First-principles data

Q: What does ωB97M-V//ωB97X-D3(BJ) give for the gas-phase dissociation C2F5CH=CH2 → C2F5 + C2H3 (parent molecule: 3,3,4,4,4-pentafluoro-1-butene) (remark: not checked against measurements)?
A: The bond dissociation energy at 0 K is 4.57 eV.

Q: What does DFT-r2SCAN give for wurtzite AlN alloyed with Gd at 16.7% of the cation sites ((0001) epitaxial film, biaxial strain of +3%, alloy modelled by one Al40Gd8N48 SQS, spatially uniform P reversal passing through hexagonal BN-like layers) (remark: not checked against measurements)?
A: The switching barrier is 262.3 meV per formula unit and the energy of the reversed state relative to the start, with the dopants left in place is 3.6 meV per formula unit.

Q: What does DFT-r2SCAN give for a complex of interstitial oxygen and interstitial hydrogen in beta-gallia (energetically preferred configuration in each charge state) (remark: not checked against measurements)?
A: The lowest principal value of the elastic dipole (positive if it expands the crystal) (charge +1, Fermi level at the valence band top) is 7.7 eV, the middle principal value of the elastic dipole (positive if it expands the crystal) (charge +1, Fermi level at the valence band top) is 11.0 eV and the highest principal value of the elastic dipole (positive if it expands the crystal) (charge +1, Fermi level at the valence band top) is 19.1 eV.

Task: estimate the DFT-r2SCAN result for an In atom (bonded to 6 O; to 5 O without the defect; 3.33 Å from the defect) at interstitial H (charge -1; as H on metal; nearest metals Zn at 1.7 Å, Zn at 1.7 Å, Zn at 1.8 Å, In at 2.9 Å and Zn at 3.3 Å) in amorphous InGaZnO_x (In/Ga/Zn molar ratio 5/1/6) (remark: such values missed their lab check, which had only other elements; a learned potential made the glass; usually not the lowest form at this charge; includes a lasting rearrangement of the glass).
Answer: quadrupole coupling C_Q of ¹¹⁵In -351 MHz and field-gradient asymmetry η 0.34

Q: What does rev-vdW-DF2 give for the NH(ads) layer on ZrSi2(021) (Si-term., c < a < b) (slab cell with a surface area of 0.92 nm²) (remark: the surface itself rearranges; at best metastable in rev-vdW-DF2; may be far too high, as forms that rebuild the surface were set aside)?
A: The work function (17.5 per nm²) is 5.17 eV and the mean Bader charge per adsorbate (17.5 per nm²) is -1.39 e.

Q: What does B2GP-PLYP-D3(BJ)//ωB97X-D3(BJ) give for the unimolecular decomposition of Si(O)H(OH)(g) to SiO(OH)(g) and H(g) (remark: not checked against measurements)?
A: The bond dissociation energy at 0 K is 3.67 eV.

Q: What does ωB97M-V/SMD//B3LYP-D4 with no outer waters give for the aqueous conversion of [Ga(CH3S)(H2O)5]²⁺ (octahedral, singlet, ligand bound by 1 thiol S) to [Ga(CH3S)(H2O)4]²⁺ (trigonal bipyramidal, singlet, ligand bound by 1 thiol S) (balanced by liquid water; ligand, in any protonation state: methanethiolate) (remark: not checked against measurements)?
A: The standard Gibbs energy change at 25 °C is 17.0 kJ/mol.

Q: What does ωB97M-V//ωB97X-D3(BJ) give for anion dissociation (As(O)H⁻ → AsO⁻ + H, gas phase) (remark: not checked against measurements)?
A: The dissociation energy at 0 K is 2.51 eV.

Task: estimate the RPBE//rev-vdW-DF2 result for the splitting of surface-bound Al(N(CH3)2) into Al and N(CH3)2 adsorbates on an Al3Ti(110) slab terminated by a layer of aluminum (remark: this method puts whole depositions too far uphill).
Answer: reaction energy (each species adsorbed separately) -0.20 eV

Task: estimate the DFT-HSE06 result for interstitial arsenic in tetragonal germanium oxide (Δμ_i = 0 for all elements, relative to the elemental phases) (remark: a lower state may be missing; the guest may have taken a host atom's site; an unsure finite-size correction; not checked against measurements).
Answer: formation energy with Fermi level at valence band top (charge +5) -4.65 eV

Task: estimate the HSE06-D3(BJ)//r2SCAN+rVV10 result for the reaction Cu* + 2 Cl* + 2 CH3CN(g) → Cu vacancy + CuCl2(CH3CN)2(g) at a top Cu atom (originally bonded to 4 Cl) on CuCl2(001) (1.67 nm² cell) (remark: not checked against measurements; a lower magnetic state may exist; its electronic state is in doubt).
Answer: overall reaction energy per atom removed 2.31 eV

Q: What does DFT-r2SCAN give for titanium diffusion by exchange with a vacancy in metallic rhodium (Rh) (space group #225) (Rh-site substitutional–vacancy pair, vacancy also on the Rh site)?
A: The Bader charge of Ti (in the lowest state) is 1.55 e, the magnetic moment of Ti (in the lowest state) is 0.0 μB, the relaxation volume (in the lowest state) is -3.7 Å³ and the shortest Ti-Rh distance (in the lowest state) is 2.67 Å.

Q: What does r2SCAN+rVV10 on rescaled rev-vdW-DF2 geometries give for a single S impurity on a lattice site in the uppermost plane of the stepped (321) surface of Mo (remark: the same calculation in rev-vdW-DF2 missed its lab check on pure metals)?
A: The substitution energy (S taken from gaseous H2S minus H2, Mo returned to solid Mo) is -2.75 eV and the segregation energy (from the like site 4.0 Å deep, negative if this site is favored) is -4.29 eV.

Task: estimate the ωB97M-V/SMD//B3LYP-D4 result for the first transition state in the aqueous cleavage of the Si-O bond of SiF3-OSi(OH)3 (a cluster model of SiO2) by HF with HCl (3 further explicit waters, etchant at 1 mol/L, its parts already together, associative path; at this point: Si-F forms and H transfer).
Answer: Si-O Wiberg bond order (bond to the leaving group) 0.75, intrinsic atomic orbital charge on the central Si 2.10 e, intrinsic atomic orbital charge on the leaving O -1.02 e and Si-F Wiberg bond order (forming bond) 0.20

Q: What does DFT-HSE06 give for Cu on Ti's site in rutile TiO2 (space group P42/mnm) (charge +2, spin 5/2, about C1 symmetry, nucleus: O with 3 Ti at 1.92 to 2.09 Å, 3.49 Å from the atom with the most spin, mean of 2 alike) (remark: a lower, rearranged state exists)?
A: The principal ¹⁷O hyperfine value (smallest in size) is -0.36 MHz, the principal ¹⁷O hyperfine value (middle in size) is -3.56 MHz, the principal ¹⁷O hyperfine value (largest in size) is -4.31 MHz and the core-polarization part of the isotropic ¹⁷O hyperfine coupling is 1.90 MHz.

Task: estimate the PBE0-D3(BJ) result for the gas-phase reaction CH3N(CH3)CHCHN(CH3)CH3 → 2 CH3N(CH)CH3 (remark: not checked against measurements).
Answer: reaction enthalpy at 298 K 382.1 kJ/mol and reaction entropy at 298 K and 1 bar 186 J/(mol K)

Q: What does rev-vdW-DF2 give for cyclo[CH(SiCl2)CHCHCHCH] adsorbed on Si-terminated NiSi2(111)?
A: The net Bader charge on the adsorbate is -1.17 e, the work function change on adsorption (one adsorbate per 1.15 nm²) is -0.06 eV and the highest harmonic wavenumber of the adsorbate is 3097 cm-1.

Task: estimate the DFT-HSE06 result for a sulfur substitutional on silicon in 4H-silicon carbide (space group #186) (at the k site of Si, total magnetic moment 1 μ_B for q = +1 and 0 μ_B for q = 0) (remark: the same atoms are lower as another defect; such values missed their lab check).
Answer: emission width at 0 K (electron capture at charge +1) 0.40 eV and emission width at 0 K (hole capture at charge 0) 0.42 eV

Task: estimate the LAK + defect scattering theory result for interstitial silicon in nickel monosilicide (NiSi) (space group #62) (displacing one Ni atom from its lattice site) (remark: not checked against measurements; less reliable, as a host atom has left its site).
Answer: residual resistivity in the dilute limit (averaged over directions) 29.5 μΩ cm per at.%

Q: What does r2SCAN molecular dynamics give for a knocked-on nitrogen atom in silicon nitride (Si3N4) (β-Si3N4 structure, on a threefold axis, bonded to 3 Si, 182-atom cell at 0 K, kicked along [-0.81 1 -0.19 -0.42], 18° from pointing at a bonded neighbour, on a line that passes 0.6 Å from the Si atom 1.6 Å ahead, one trajectory after a recoil of 32.6 eV)?
A: The potential energy over the perfect crystal's (at 2.66 fs) is 9.19 eV, the potential energy over the perfect crystal's (at 3.75 fs) is 17.52 eV, the potential energy over the perfect crystal's (at 5.68 fs) is 14.48 eV, the potential energy over the perfect crystal's (at 8.24 fs) is 6.91 eV, the potential energy over the perfect crystal's (at 11.95 fs) is 13.29 eV and the potential energy over the perfect crystal's (at 17.44 fs) is 15.14 eV.

Task: estimate the DFT-r2SCAN result for an O atom (neighbours Zn at 1.89 Å (which has 4 O), Zn at 1.98 Å (3 O), Zn at 2.05 Å (4 O), Zn at 2.27 Å (4 O); 2.54 Å from the defect) at an O vacancy holding two H (charge 0; as two H on metals; the missing O was bonded to 1 In and 3 Zn; nearest metals Zn at 1.8 Å, In at 2.1 Å, Zn at 2.1 Å, Zn at 2.6 Å and Zn at 3.5 Å) in amorphous InGaZnO_x (In/Ga/Zn molar ratio 1/1/2) (remark: such values missed their lab check; a learned potential made the glass).
Answer: quadrupole coupling C_Q of ¹⁷O 1.76 MHz and field-gradient asymmetry η 0.46

Task: estimate the DFT-HSE06 result for a complex of a vacant oxygen site and a vacant indium site in IGZO (InGaZnO4) (space group #10) (ordered-cation model, In site coordinated by 6 O at 2.19 Å on average and O site by 3 In and 1 Zn at 2.12 Å on average, total magnetization 1 μB (q = 0) and 0 μB (q = -1)) (remark: from an extrapolated curve; such barriers missed their lab check, and real ones can be far lower).
Answer: Marcus capture barrier (electron capture at charge 0) 0.14 eV, classical capture barrier from the configuration-coordinate curves (hole capture at charge -1) 0.00 eV and Marcus capture barrier (hole capture at charge -1) 0.00 eV

Task: estimate the DD-PBE0 result for amorphous indium zinc oxide (2:1 In:Zn) with one O replaced by F (O site, d(In–O) = 2.04, 2.05, 2.11 Å in the defect-free cell, E_F = E_CBM, chemical potentials from ½F2 and ½O2) (remark: a learned potential made the glass; not checked against measurements; one site in one model).
Answer: formation energy (charge +1) -1.20 eV

Q: What does ωB97M-V/SMD//B3LYP-D4 give for neutral aqueous hydrolysis of SiF3–OSi(OH)3 (a cluster mimicking SiO2) at the Si–O bond (microsolvated by 3 additional waters, in pure water, associative channel) (remark: this method missed its lab check)?
A: The electronic energy of the third intermediate relative to the separated reactants (adduct) is -38.9 kJ/mol, the electronic energy of the fourth transition state relative to the separated reactants (Si-O breaks) is -34.6 kJ/mol and the electronic energy of the product complex relative to the separated reactants is -55.5 kJ/mol.

Q: What does transition-state theory with Eckart tunneling on CCSD(T)//ωB97X-D3(BJ) give for the gas-phase reaction SiH2Cl2 + CH3CH(CH3)OH → SiHCl2OCH(CH3)2 + H2 (remark: the same calculation in ωB97M-V missed its lab check on rates)?
A: The log10 of the rate constant in cm³ molecule⁻¹ s⁻¹ (100 °C, high-pressure limit) is -30.6, the log10 of the rate constant in cm³ molecule⁻¹ s⁻¹ (200 °C, high-pressure limit) is -27.5, the log10 of the rate constant in cm³ molecule⁻¹ s⁻¹ (300 °C, high-pressure limit) is -25.4 and the log10 of the rate constant in cm³ molecule⁻¹ s⁻¹ (400 °C, high-pressure limit) is -23.9.

Task: estimate the DFT-r2SCAN result for Sn at the coincidence-lattice interface between Cu(111) and Si-terminated 3C-SiC(111) (ground-state solute site, one solute per 0.72 nm² of interface, lattice-matched at 13:9 surface cells with a 13.9° twist, SiC strained by -1.4% and -1.4%) (remark: an idealized interface, with no sites tried inside the SiC).
Answer: shortest Sn-Si distance from the solute 2.53 Å, shortest Sn-Cu distance from the solute 2.59 Å, shortest Sn-C distance from the solute 3.48 Å, Bader charge of the Sn solute 0.14 e, Hirshfeld magnetic moment of the Sn solute 0.00 μB and Voronoi volume of the Sn solute 13.8 Å³

Task: estimate the a mean-field microkinetic model on r2SCAN+rVV10//rev-vdW-DF2 (worse than guessing on published processes) result for thermal atomic layer deposition of CoSi2 on the silicon-terminated (111) surface of CoSi2 from Co(N,N'-diisopropylacetamidinate)2 followed by Si2H6 (doses: 10 Pa for 2 s then 100 Pa for 10 s, with 5 s purges, iPr-amd: N,N'-diisopropylacetamidinate) (remark: this model missed its lab check; growth from the precursor alone may be false; the precursor already loosens a ligand as it lands; the model has no sink for the precursor's carbon, so any that stays limits growth; the precursor may be bound too weakly, as this method favours another spin; saturation is unsure, as dense layers rebuild the surface; no growth of CoSi2, with solid C favoured; that may be false, as this functional puts deposition too far uphill).
Answer: net Co growth per cycle (100 °C) 0.00 atoms/nm² and net Si growth per cycle (100 °C) 0.00 atoms/nm²

Task: estimate the LAK on r2SCAN geometries result for an O atom (bonded to 2 In and 1 Ga; 2.14 Å from the defect) at interstitial H (charge -1; as a hydroxyl; nearest metals In at 2.4 Å, In at 2.6 Å, Zn at 2.6 Å, In at 2.6 Å and In at 3.3 Å) in amorphous In-Ga-Zn oxide (In:Ga:Zn = 2:1:1) (remark: such values missed their lab check; a learned potential made the glass; it may ionize in a larger cell; metals trap two of the electrons, and in HSE06 such forms are almost never as stable as charge +1).
Answer: quadrupole coupling C_Q of ¹⁷O 4.26 MHz

Task: estimate the ωB97X-D3(BJ) result for the product complex of the gas-phase protolysis NbF5 + HI → NbF4I + HF (singlet).
Answer: entropy at 298 K and 1 bar relative to the separated reactants -123.5 J/(mol K) and total Hirshfeld charge on the first reactant's atoms -0.04 e

Task: estimate the optB88-vdW//rev-vdW-DF2 result for the reaction CH2CHCH2NC* → CH2CHCHNC* + H* on Ni-terminated δ-Ni2Si(100) (axes b < a < c) (remark: the same calculation in rev-vdW-DF2 missed its lab check).
Answer: activation barrier from the adsorbed reactant 0.98 eV

Q: What does ωB97M-V//ωB97X-D3(BJ) give for gaseous Ga(SiH3)3 (name: tris(silyl)gallium)?
A: The change in the cation's energy on relaxing from the neutral's geometry is -0.89 eV and the change in the anion's energy on relaxing from the neutral's geometry is -0.27 eV.

Q: What does optB88-vdW//rev-vdW-DF2 give for the dissociation of adsorbed IrH(PF3) into adsorbed Ir(PF3) and H on Ir(111) (remark: the same calculation in rev-vdW-DF2 missed its lab check)?
A: The activation barrier from the adsorbed reactant is 0.33 eV.